molybdenum phosphide [P-6m2], slip by 1/3[2-1-10] on the (01-11) plane by DFT (r2SCAN) (remark: not checked against measurements) → unstable stacking energy, atoms relaxed only perpendicular to the fault plane 2086 mJ/m², fraction of the full slip at which the generalized stacking fault energy peaks, relaxed only along the normal 0.5, maximum restoring stress, relaxation along the plane normal only 22.80 GPa
cobalt disilicide [Fm-3m], slip along [100] on the (001) plane, between atomic planes 1.29 Å apart, under 3% compressive strain along the plane's normal, counting the work against that constant stress by PBEsol on r2SCAN geometries (remark: not checked against measurements) → unstable stacking energy, atoms relaxed laterally as well as along the fault normal 2139 mJ/m²
InAs [F-43m], slip by 1/2[1-10] on (111), in the shuffle set by PBEsol on r2SCAN geometries (remark: not checked against measurements) → unstable stacking energy, atoms relaxed laterally as well as along the fault normal 660 mJ/m²
GaP [P63mc], slip by 1/3[2-1-10] on (0001), in the shuffle set by DFT (r2SCAN) (remark: not checked against measurements) → unstable stacking energy, atoms relaxed only perpendicular to the fault plane 1613 mJ/m², fraction of the full slip at which the generalized stacking fault energy peaks, relaxed only along the normal 0.5, maximum restoring stress, relaxation along the plane normal only 14.07 GPa
titanium disilicide [Fddd], slip along [010] on the (101) plane, between atomic planes 1.04 Å apart, axes b < a < c by DFT (r2SCAN) (remark: not checked against measurements) → unstable stacking energy, atoms relaxed only perpendicular to the fault plane 2646 mJ/m², fraction of the full slip at which the generalized stacking fault energy peaks, relaxed only along the normal 0.5, maximum restoring stress, relaxation along the plane normal only 27.61 GPa
silicon carbide [F-43m], slip by 1/2[1-10] on the (111) plane, in the shuffle set, under 3% compressive strain along the plane's normal, counting the work against that constant stress by HSE06 on r2SCAN geometries (remark: not checked against measurements) → unstable stacking energy, atoms relaxed only perpendicular to the fault plane 4357 mJ/m²
AlSb [F-43m], slip by 1/2[1-10] on (111), in the shuffle set by DFT (r2SCAN) (remark: not checked against measurements) → unstable stacking energy, atoms relaxed laterally as well as along the fault normal 931 mJ/m², normalised shear displacement at the peak of the γ-line, relaxed laterally and along the normal 0.5
boron arsenide [F-43m], slip by 1/2[1-10] on the (111) plane, in the shuffle set, with 10×10²⁰ free electrons per cm³ by HSE06 on r2SCAN geometries (remark: not checked against measurements) → unstable stacking energy, atoms relaxed only perpendicular to the fault plane 2793 mJ/m²
nickel disilicide [Fm-3m], slip by 1/2[1-10] on the (111) plane, between atomic planes 1.56 Å apart, under 3% tensile strain along the plane's normal, counting the work against that constant stress by DFT (r2SCAN) (remark: not checked against measurements; the true top may lie between two points) → unstable stacking energy, atoms relaxed laterally as well as along the fault normal 442 mJ/m², normalised shear displacement at the peak of the γ-line, relaxed laterally and along the normal 0.21
zinc(II) selenide [F-43m], slip by 1/6[11-2] on the (111) plane, in the glide set, under 2% tensile biaxial strain in the plane by DFT (r2SCAN) (remark: not checked against measurements) → unstable stacking energy, atoms relaxed only perpendicular to the fault plane 641 mJ/m², fraction of the full slip at which the generalized stacking fault energy peaks, relaxed only along the normal 0.5, maximum restoring stress, relaxation along the plane normal only 9.01 GPa, generalised stacking fault energy at complete slip, with relaxation restricted to the normal direction 23.5 mJ/m²
germania [P4₂/mnm], slip along [110] on the (001) plane, between atomic planes 1.44 Å apart by LDA on r2SCAN geometries (remark: not checked against measurements; a relaxation didn't converge; the crystal came apart on this path, so it's no barrier to slip) → unstable stacking energy, atoms relaxed only perpendicular to the fault plane 5718 mJ/m²
cadmium metal [P6₃/mmc], slip by 1/3[-12-10] on the (10-10) plane by DFT (r2SCAN) (remark: not checked against measurements) → unstable stacking energy, atoms relaxed only perpendicular to the fault plane 379 mJ/m², fraction of the full slip at which the generalized stacking fault energy peaks, relaxed only along the normal 0.5, maximum restoring stress, relaxation along the plane normal only 4.20 GPa
gallium(III) oxide [C2/m], slip along [010] on the (001) plane, between atomic planes 0.72 Å apart, axes b < c < a by HSE06 on r2SCAN geometries (remark: not checked against measurements) → unstable stacking energy, atoms relaxed only perpendicular to the fault plane 521 mJ/m²
carbon [Fd-3m], slip by 1/2[1-10] on the (111) plane, in the shuffle set by DFT (r2SCAN) (remark: not checked against measurements) → unstable stacking energy, atoms relaxed laterally as well as along the fault normal 8866 mJ/m², normalised shear displacement at the peak of the γ-line, relaxed laterally and along the normal 0.5
titanium aluminide [P4/mmm], slip by 1/2[10-1] on the (111) plane by LDA on r2SCAN geometries (remark: not checked against measurements) → unstable stacking energy, atoms relaxed laterally as well as along the fault normal 768 mJ/m²
cadmium sulphide [F-43m], slip by 1/2[110] on the (001) plane, between atomic planes 1.47 Å apart by HSE06 on r2SCAN geometries (remark: not checked against measurements) → unstable stacking energy, atoms relaxed only perpendicular to the fault plane 1315 mJ/m²
aluminum nitride [P6₃mc], slip by 1/3[2-1-10] on the (0001) plane, in the shuffle set by HSE06 on r2SCAN geometries (remark: not checked against measurements) → unstable stacking energy, atoms relaxed only perpendicular to the fault plane 2867 mJ/m²
gallium(III) arsenide [F-43m], slip by 1/6[11-2] on the (111) plane, in the glide set, under 2% compressive biaxial strain in the plane by HSE06 on r2SCAN geometries (remark: not checked against measurements) → unstable stacking energy, atoms relaxed only perpendicular to the fault plane 1443 mJ/m², generalised stacking fault energy at complete slip, with relaxation restricted to the normal direction 29.0 mJ/m²
Cu₃Au [Pm-3m], slip by 1/2[1-10] on the (111) plane, between atomic planes 2.12 Å apart, under 2% tensile biaxial strain in the plane by RPBE on r2SCAN geometries (remark: not checked against measurements) → unstable stacking energy, atoms relaxed only perpendicular to the fault plane 472 mJ/m², generalised stacking fault energy at complete slip, with relaxation restricted to the normal direction 110 mJ/m²
HfC [Fm-3m], slip by 1/2[1-10] on (110) by LDA on r2SCAN geometries (remark: not checked against measurements) → unstable stacking energy, atoms relaxed only perpendicular to the fault plane 2606 mJ/m²
Sc [P63/mmc], slip by 1/3[2-1-10] on (0001) by RPBE on r2SCAN geometries (remark: not checked against measurements) → unstable stacking energy, atoms relaxed laterally as well as along the fault normal 229 mJ/m²
beryllium [P6₃/mmc], slip by 1/3[1-100] on the (0001) plane by DFT (r2SCAN) (remark: not checked against measurements) → unstable stacking energy, atoms relaxed only perpendicular to the fault plane 858 mJ/m², fraction of the full slip at which the generalized stacking fault energy peaks, relaxed only along the normal 0.6, maximum restoring stress, relaxation along the plane normal only 17.00 GPa, generalised stacking fault energy at complete slip, with relaxation restricted to the normal direction 526 mJ/m²
WC [P-6m2], slip by 1/3[2-1-10] on (01-11) by RPBE on r2SCAN geometries (remark: not checked against measurements) → unstable stacking energy, atoms relaxed only perpendicular to the fault plane 3304 mJ/m²
gallium antimonide [F-43m], slip by 1/6[11-2] on the (111) plane, in the glide set by DFT (r2SCAN) (remark: not checked against measurements) → unstable stacking energy, atoms relaxed only perpendicular to the fault plane 1115 mJ/m², fraction of the full slip at which the generalized stacking fault energy peaks, relaxed only along the normal 0.5, maximum restoring stress, relaxation along the plane normal only 14.99 GPa, generalised stacking fault energy at complete slip, with relaxation restricted to the normal direction 52.6 mJ/m²